Tm3Ni2Ga9 (Immm) was studied in DFT (r2SCAN) (remark: 4f moments left out), where its net magnetic moment equals 0.00 μB/atom.